r2SCAN meta-GGA run on LiClO4·H2O in C2/c finished: hydrostatic pressure coefficient of the energy gap = 115 meV/GPa, theoretical band gap volume deformation potential = -3.31 eV, theoretical dE_g^dir/d ln V = -3.09 eV, modulus of hydrostatic compression = 28.8 GPa
r²SCAN+rVV10 run on ZnPd3Ba2Sb4 in P-4m2 finished: principal component of the electric field gradient at the barium site = -3.32 ×10²¹ V/m², Ba quadrupolar asymmetry parameter ηQ = 0.87, abs(CQ) for Ba = 18.9 MHz, highest-frequency Ba NQR line = 10.6 MHz, principal component of the electric field gradient at the zinc site = -0.96 ×10²¹ V/m², Zn quadrupolar asymmetry parameter ηQ = 0.00
r²SCAN+rVV10 run on KGeH in P21/m finished: Ge–H nearest-neighbor distance = 1.60 angstrom, K–H nearest-neighbor distance = 2.58 angstrom
GW (G0W0 from r²SCAN) run on LiYMo2O8 in P-1 finished: theoretical Eg^dir = 5.53 eV, quasiparticle weight at the valence band maximum = 0.75, QP weight at the CBM = 0.78, theoretical energy gap including spin-orbit interaction = 5.48 eV, theoretical minimum direct band gap with spin-orbit coupling = 5.53 eV